Simulation summary

Zr2Ni2GeSi3 (Pm) by DFT (PBEsol) -> average of the 12 shortest interatomic distances from the Zr site 2.901 angstrom
ordered ZrSi0.5Ge0.5 (C2/m) by DFT (r2SCAN) -> average of the 12 shortest interatomic distances from the Zr site 3.036 angstrom